Simulation summary

a-InGaZnO₄ model prepared by cooling at 3 K/ps, Zn atom (bonded to 5 O at 1.98 to 2.26 Å), defect-free, quenched sample 2; r2SCAN with semicore states (remark: such values missed their lab check; a learned potential made the glass); quadrupole coupling C_Q of ⁶⁷Zn: 16.3 MHz